Computed values

| crystal | symmetry | case | functional | remark | result |
|---|---|---|---|---|---|
| 3C-SiC | F-43m | B on C's site next to a vacancy of C, 3C polytype, charge 0, spin 1/2, about Cs symmetry, nucleus: Si with 3 C at 1.87 to 1.92 Å, with the most spin | HSE | - | site spin magnetisation (Voronoi-cell integration) 0.180 electrons; s-orbital spin population in the atom's PAW sphere 0.018 electrons; PAW-sphere p spin population of the atom 0.059 electrons; atomic d spin population ρd (PAW sphere) 0.007 electrons |
| MgO | Fm-3m | Ga on Mg's site next to Ga on Mg's site, charge +1, spin 1/2, about C2v symmetry, nucleus: O with 5 Mg at 2.08 to 2.12 Å and 1 Ga at 2.16 Å, 2.16 Å from the atom with the most spin, mean of 2 alike | HSE | this charge is never the stable one | oxygen-17 hyperfine interaction tensor eigenvalue closest to zero -113 MHz; ¹⁷O A-tensor eigenvalue of intermediate magnitude -113 MHz; ¹⁷O HFC principal value Aii (greatest in magnitude) -145 MHz; A_iso^core(¹⁷O) 6.54 MHz |
| aqueous oxidation of the Si-Si bond of Si(OH)3-SiH2PH2 (a cluster model of phosphorus-doped silicon) by H2O2 | - | explicit solvation by 3 extra H2O, etchant conc. 1 M, nonconcerted oxidation, alternate mechanism to the lowest found | LC-ωPBE-D3(BJ)/SMD//B3LYP-D4 | this method missed its lab check | free energy of activation ΔG_act (25 °C, max. rise from reactants or any prior minimum) 127.2 kJ mol⁻¹ |
| LaAlO3 (amorphous) | - | reaction Al-O + H2S → Al-SH + H-O of one molecule with one Al-O bond, at one 1.73 Å bond of the attacked AlO4 unit, selected for low transition-state energy, the leaving O bound to 2 Al and 1 La at 114° and 138° from the bond | transition-state theory on r²SCAN+rVV10 | not checked against measurements; a learned potential made the glass; other bonds change too; the search is unsure in glasses with a metal; the attacked bond doesn't fully break; no tunnelling or back reaction | common logarithm of the rate constant in s⁻¹ at T = 400 °C, given a molecule neighboring the bond 12.6; common logarithm of the rate constant in s⁻¹ at T = 900 °C, given a molecule neighboring the bond 12.8 |
| wurtzite aluminium nitride | - | point defect Mn_{Al}, charge +1, spin 3/2, about Cs symmetry, nucleus: Al with 4 N at 1.87 to 1.94 Å, 3.05 Å from the atom with the most spin, mean of 2 alike | r²SCAN on HSE06 geometries | - | ²⁷Al quadrupolar coupling constant 5.77 MHz; site spin magnetisation (Voronoi-cell integration) 0.005 electrons |
| h-BN | P63/mmc | Mg on B's site next to O on N's site, at the measured lattice, charge +1, spin 1/2, about Cs symmetry, nucleus: B with 3 N at 1.42 to 1.45 Å, 1.42 Å from the atom with the most spin, mean of 2 alike | HSE | in a test radical the isotropic part was over 25% off the all-electron value | smallest-magnitude principal value of the ¹¹B hyperfine tensor -6.17 MHz; principal ¹¹B hyperfine coupling constant with the second-largest absolute value -12.6 MHz; largest-magnitude principal value of the ¹¹B hyperfine tensor -15.2 MHz; part of the ¹¹B hyperfine constant a_iso due to core-electron spin polarization 0.67 MHz |
| unsaturated bond on a Si atom bonded to three O atoms, close to the interface of SiO2 on Si0.5Ge0.5(001) strained to match Si | - | 3.6 Å into the amorphous SiO2 from interface 2, total charge 0, reaction: Si-F + H2O → Si-OH + HF | r²SCAN+rVV10 + transition-state theory with a kT/h prefactor | one path at one site in one model; the products have a lower arrangement; not checked against measurements | zero-point-corrected log10 of the reverse reaction rate in s⁻¹ at 125 °C 6.2; zero-point-corrected log10 of the reverse reaction rate in s⁻¹ at 400 °C 9.2 |
| corundum (aluminium oxide) | - | Hf_{Al}-V_{Al} pair, charge -3, spin 1/2, about C1 symmetry, nucleus: Al with 6 O at 1.85 to 2.01 Å, 3.62 Å from the atom with the most spin | DD-PBE0 on HSE06 geometries | the isotropic part lacks core polarization | isotropic hyperfine parameter a for ²⁷Al 28.7 MHz; axial part b of the aluminum-27 hyperfine interaction (A∥ = A_iso + 2b) 1.49 MHz |